Calculated properties

Crystal & Space group & System & Functional & Remark & Defect formation energy [eV] \\
\hline
YNi11Si & C2/m & neutral Si-on-Ni antisite (next to 12 Ni, 1 Si and 1 Y), 26-atom cell, from the pure elements & PET-OMat-S (machine-learned potential) & - & -1.38 \\
calcium palladium rhodium germanide CaPdRhGe₂ & I-4m2 & neutral vacancy on the Ge sublattice (V_{Ge}), pure-element reservoirs, 25-atom supercell & r2SCAN & - & 2.06 \\
intermetallic Be₂Hf & P6/mmm & neutral vacancy on the Hf sublattice (V_{Hf}), supercell of 36 atoms, under hafnium-rich conditions & GAM & doubtful: it includes the strain energy of another functional's geometry & 7.38 \\
intermetallic BaSr₄Ca₄ & I4/mmm & neutral Ba-on-Ca antisite defect (Ba_{Ca}), pure-element reservoirs, 27-atom supercell & r2SCAN & - & 0.12 \\
intermetallic Mo₃RuIrPt & Amm2 & neutral Ru-on-Pt antisite defect (Ru_{Pt}) (site 1 of 2), pure-element reservoirs, 36-atom supercell & r2SCAN & - & 0.39 \\
scandium bismuth iron oxide ScBiFe₂O₆ & Amm2 & neutral vacancy on the O sublattice (V_{O}) (next to 1 Fe), pure-element reservoirs, 30-atom supercell & r²SCAN+rVV10 & not the ground state; doubtful: it includes the strain energy of another functional's geometry & 3.96 \\
intermetallic TaRhCu₂ & I-4m2 & neutral Rh-on-Cu antisite defect (Rh_{Cu}) (site 1 of 2), pure-element reservoirs, 36-atom supercell & PBEsol & - & -1.07 \\
yttrium scandium aluminum nitride Y₂Sc₃AlN₆ & C2 & neutral vacancy on the N sublattice (V_{N}) (site 1 of 3), pure-element reservoirs, 48-atom supercell & HSE06 & doubtful: it includes the strain energy of another functional's geometry & 3.28 \\
BaRhPd2Ga4 & R-3m & neutral Ga vacancy (13-fold site), 32-atom cell, from the pure elements & MACE-MPA-0 (machine-learned potential) & - & 1.51 \\
magnesium antimonide Mg₁₅Sb & P-6m2 & neutral Sb-on-Mg antisite defect (Sb_{Mg}) (site 2 of 5), supercell of 48 atoms, under antimony-rich conditions & PBEsol & doubtful & -0.52 \\
Ti₃AsN & Cmcm & neutral vacancy on the As sublattice (V_{As}), pure-element reservoirs, 30-atom supercell & OFR2 & doubtful: it includes the strain energy of another functional's geometry & 3.59 \\
Ga2NP & P-4m2 & neutral P vacancy, 32-atom cell, from the pure elements & PET-OMat-S (machine-learned potential) & - & 2.14 \\
IrPt3Sb8 & R-3 & neutral He interstitial, 24-atom cell, from the pure elements & rMS-RPBEl & doubtful: it includes the strain energy of another functional's geometry & 2.30 \\
nickel rhodium fluoride NiRhF₆ & P312 & neutral F self-interstitial (Fᵢ), pure-element reservoirs, 24-atom supercell & r²SCAN+rVV10 & doubtful: it includes the strain energy of another functional's geometry & 1.36 \\
Ca3Bi2Sb & P-31m & neutral Bi vacancy, 36-atom cell, from the pure elements & r²SCAN+D3(BJ)-ATM & doubtful & 0.93 \\
Ba4BiP & P4/mmm & neutral Bi-on-Ba antisite, 24-atom cell, from the pure elements & PBEsol & - & 0.29 \\
intermetallic W₂Ir₉Pt & P4/mmm & neutral vacancy on the Ir sublattice (V_{Ir}) (site 1 of 4), pure-element reservoirs, 48-atom supercell & r²SCAN+SOC & doubtful: it includes the strain energy of another functional's geometry & 1.95 \\
thallium zinc iodide Tl₂ZnI₄ & P2₁ & neutral vacancy on the Zn sublattice (V_{Zn}), pure-element reservoirs, 28-atom supercell & HSE06 & doubtful: it includes the strain energy of another functional's geometry & 3.28 \\
Ga₆NAs₄Sb & Cm & neutral H interstitial (Hᵢ), pure-element reservoirs, 36-atom supercell & HSE06 & doubtful: it includes the strain energy of another functional's geometry & -0.37 \\
lanthanum platinum germanide La₃Pt₄Ge₄ & Immm & neutral vacancy on the La sublattice (V_{La}) (12-fold site), pure-element reservoirs, 33-atom supercell & r2SCAN & - & 4.76 \\
MnRh₂TeO₈ & P2/m & neutral vacancy on the Rh sublattice (V_{Rh}), pure-element reservoirs, 24-atom supercell & BEEF-vdW & doubtful: it includes the strain energy of another functional's geometry & 2.74 \\
rubidium magnesium cadmium fluoride Rb₂MgCdF₆ & Fm-3m & neutral vacancy on the Rb sublattice (V_{Rb}), pure-element reservoirs, 30-atom supercell & HSE06 & doubtful: it includes the strain energy of another functional's geometry & 7.49 \\
intermetallic La₅Rh₂Au & Fmmm & neutral Au-on-La antisite defect (Au_{La}) (site 1 of 3), pure-element reservoirs, 32-atom supercell & PBEsol & - & -1.41 \\
intermetallic BaPtBi & P-6m2 & neutral vacancy on the Pt sublattice (V_{Pt}), pure-element reservoirs, 24-atom supercell & r²SCAN+D3(BJ)-ATM+SOC & doubtful: it includes the strain energy of another functional's geometry & 0.41 \\
Fe9O10 & P-1 & neutral O vacancy (site 3 of 5), 38-atom cell, Fe-rich & LDA & not the ground state; doubtful: it includes the strain energy of another functional's geometry & 1.17 \\
Ti3TaAl2N2 & P3m1 & neutral Ta-on-Ti antisite (site 2 of 3), 32-atom cell, from the pure elements & HSE06 & doubtful: it includes the strain energy of another functional's geometry & 0.79 \\
Mg3Sc2Au2Zn & P-4m2 & neutral Zn-on-Au antisite (14-fold site), 32-atom cell, from the pure elements & vdW-DF2 & doubtful: it includes the strain energy of another functional's geometry & 0.99 \\
hafnium nickel phosphide HfNiP & Pnma & neutral vacancy on the P sublattice (V_{P}), pure-element reservoirs, 24-atom supercell & HSE06 & doubtful: it includes the strain energy of another functional's geometry & 3.75 \\
intermetallic TaW₂Mo₄ & I4mm & neutral vacancy on the W sublattice (V_{W}) (8-fold site), pure-element reservoirs, 35-atom supercell & PBEsol & - & 3.94 \\
copper gallium oxide CuGa₅O₈ & F-43m & neutral H interstitial (Hᵢ), pure-element reservoirs, 28-atom supercell & r2SCAN & - & 1.42 \\
scandium iron aluminum silicide Sc₂FeAl₄Si₂ & I4/mmm & neutral vacancy on the Al sublattice (V_{Al}), pure-element reservoirs, 36-atom supercell & r²SCAN+rVV10 & - & 2.43 \\
Mg₃Y₃IrCuZn & P3 & neutral Mg-on-Y antisite defect (Mg_{Y}), pure-element reservoirs, 27-atom supercell & r²SCAN+SOC & doubtful: it includes the strain energy of another functional's geometry & 1.03 \\